{"compound": "C13H8BrN3O", "space_group": "P-1", "method": "r2SCAN+rVV10", "principal component of the electric field gradient at the oxygen site [×10²¹ V/m²]": -15.8, "oxygen electric field gradient (EFG) asymmetry parameter": 0.10, "absolute value of eQV_zz/h at the oxygen nucleus [MHz]": 9.77, "maximum oxygen nuclear quadrupole resonance (NQR) frequency [MHz]": 2.92, "principal component of the electric field gradient at the bromine site [×10²¹ V/m²]": 88.1, "bromine electric field gradient (EFG) asymmetry parameter": 0.02}
{"compound": "YTi2Al5", "space_group": "I4/mmm", "method": "DFT (r2SCAN)", "principal component of the electric field gradient at the yttrium site [×10²¹ V/m²]": 2.42, "yttrium electric field gradient (EFG) asymmetry parameter": 0.00, "principal component of the electric field gradient at the titanium site [×10²¹ V/m²]": 1.97, "titanium electric field gradient (EFG) asymmetry parameter": 0.00, "absolute value of eQV_zz/h at the titanium nucleus [MHz]": 11.8, "maximum titanium nuclear quadrupole resonance (NQR) frequency [MHz]": 2.52}
{"compound": "Li3Tl3PtO8", "space_group": "R-3m", "method": "DFT (r2SCAN)", "principal component of the electric field gradient at the lithium site [×10²¹ V/m²]": 0.111, "lithium electric field gradient (EFG) asymmetry parameter": 0.93, "absolute value of eQV_zz/h at the lithium nucleus [MHz]": 0.108, "maximum lithium nuclear quadrupole resonance (NQR) frequency [MHz]": 0.061, "principal component of the electric field gradient at the thallium site [×10²¹ V/m²]": 21.7, "thallium electric field gradient (EFG) asymmetry parameter": 0.02}
{"compound": "Al2TiI4Br4", "space_group": "C2/m", "method": "r2SCAN+U+rVV10", "principal component of the electric field gradient at the aluminum site [×10²¹ V/m²]": -1.34, "aluminum electric field gradient (EFG) asymmetry parameter": 0.14, "absolute value of eQV_zz/h at the aluminum nucleus [MHz]": 4.73, "maximum aluminum nuclear quadrupole resonance (NQR) frequency [MHz]": 1.41, "principal component of the electric field gradient at the titanium site [×10²¹ V/m²]": -4.96, "titanium electric field gradient (EFG) asymmetry parameter": 0.51}
{"compound": "BiSc3N2", "space_group": "P6_3/mmc", "method": "DFT (r2SCAN)", "principal component of the electric field gradient at the bismuth site [×10²¹ V/m²]": -62.5, "bismuth electric field gradient (EFG) asymmetry parameter": 0.00, "absolute value of eQV_zz/h at the bismuth nucleus [MHz]": 638, "maximum bismuth nuclear quadrupole resonance (NQR) frequency [MHz]": 106, "principal component of the electric field gradient at the nitrogen site [×10²¹ V/m²]": 0.29, "nitrogen electric field gradient (EFG) asymmetry parameter": 0.00}
{"compound": "β-manganese(IV) oxide", "method": "r2SCAN+U", "principal component of the electric field gradient at the manganese site [×10²¹ V/m²]": 1.13, "manganese electric field gradient (EFG) asymmetry parameter": 0.65, "absolute value of eQV_zz/h at the manganese nucleus [MHz]": 9.04, "maximum manganese nuclear quadrupole resonance (NQR) frequency [MHz]": 2.54, "principal component of the electric field gradient at the oxygen site [×10²¹ V/m²]": -11.4, "oxygen electric field gradient (EFG) asymmetry parameter": 0.30}
{"compound": "KCaVCl6", "space_group": "P-31c", "method": "r2SCAN+U+rVV10", "principal component of the electric field gradient at the chlorine site [×10²¹ V/m²]": 8.60, "chlorine electric field gradient (EFG) asymmetry parameter": 0.49, "absolute value of eQV_zz/h at the chlorine nucleus [MHz]": 17.0, "maximum chlorine nuclear quadrupole resonance (NQR) frequency [MHz]": 8.84}
{"compound": "Mn2FeNi", "space_group": "I-4m2", "method": "DFT (r2SCAN)", "principal component of the electric field gradient at the iron site [×10²¹ V/m²]": 7.95, "iron electric field gradient (EFG) asymmetry parameter": 0.00, "principal component of the electric field gradient at the nickel site [×10²¹ V/m²]": -2.73, "nickel electric field gradient (EFG) asymmetry parameter": 0.00, "absolute value of eQV_zz/h at the nickel nucleus [MHz]": 10.7, "maximum nickel nuclear quadrupole resonance (NQR) frequency [MHz]": 5.35}